DFT results

## the aqueous cleavage of the Si-N bond of Si(NHSiH3)2(NH2)-NHSiH3 (a cluster model of silicon nitride) by HF2⁻, 3 further explicit waters, etchant at 1 mol/L, associative path
ωB97M-V/SMD//B3LYP-D4 results
remark: this method missed its lab check
electronic energy of the third intermediate relative to the separated reactants (adduct): -39.2 kJ/mol

## the aqueous cleavage of the Si-O bond of SiF3-OHf(OH)3 (a cluster model of a silicate of Hf) by F⁻, 3 further explicit waters, etchant at 1 mol/L, associative path
ωB97M-V/SMD//B3LYP-D4 results
remark: this method missed its lab check; includes the metal's uptake of water; the metal may hold too few waters; forms with a further bridge, which can be much lower, were left out
electronic energy of the third intermediate relative to the separated reactants (adduct): -162.6 kJ/mol
electronic energy of the fourth transition state relative to the separated reactants (Si-O breaks): -119.7 kJ/mol
electronic energy of the product complex relative to the separated reactants: -133.8 kJ/mol

## Si–N bond-breaking reaction between H2F3⁻ and a cluster mimicking silicon nitride (Si(NHSiH3)(NH2)2-NHSiH3) under aqueous conditions, explicit solvation by 3 further H2O, 1 mol dm⁻³ etchant, by an associative mechanism
ωB97M-V/SMD//B3LYP-D4 results
remark: this method missed its lab check
electronic energy of the third intermediate relative to the separated reactants (adduct): -168.9 kJ/mol
electronic energy of the fourth transition state relative to the separated reactants (H transfer): -129.6 kJ/mol
electronic energy of the fourth intermediate relative to the separated reactants (adduct): -131.1 kJ/mol
electronic energy of the fifth transition state relative to the separated reactants (H transfer): -116.2 kJ/mol
electronic energy of the fifth intermediate relative to the separated reactants (adduct): -134.1 kJ/mol
electronic energy of the sixth transition state relative to the separated reactants (Si-N breaks): -119.7 kJ/mol

## the aqueous cleavage of the Si-N bond of SiF3-NHSi(CH3)3 (a cluster model of SiCN) by water (helped by H3PO4), 3 further explicit waters, etchant at 1 mol/L, associative path
ωB97M-V/SMD//B3LYP-D4 results
remark: this method missed its lab check
electronic energy of the third intermediate relative to the separated reactants (adduct): -120.3 kJ/mol
electronic energy of the fourth transition state relative to the separated reactants (Si-O breaks and 2 H transfers): -41.2 kJ/mol
electronic energy of the fourth intermediate relative to the separated reactants (adduct): -82.7 kJ/mol
electronic energy of the fifth transition state relative to the separated reactants (Si-N breaks): -48.4 kJ/mol
electronic energy of the product complex relative to the separated reactants: -128.9 kJ/mol

## aqueous Si–N bond cleavage in SiF3-NHSi(OH)3 (Si3N4 cluster model) by H2O with the assistance of H3PO4, explicit solvation by 3 further H2O, 1 mol dm⁻³ etchant, by an associative mechanism
ωB97M-V/SMD//B3LYP-D4 results
remark: this method missed its lab check
electronic energy of the third intermediate relative to the separated reactants (adduct): -125.0 kJ/mol
electronic energy of the fourth transition state relative to the separated reactants (H transfer): -107.0 kJ/mol
electronic energy of the fourth intermediate relative to the separated reactants (adduct): -106.7 kJ/mol
electronic energy of the fifth transition state relative to the separated reactants (2 H transfers): -58.4 kJ/mol
electronic energy of the fifth intermediate relative to the separated reactants (adduct): -58.5 kJ/mol
electronic energy of the sixth transition state relative to the separated reactants (Si-O breaks): -59.9 kJ/mol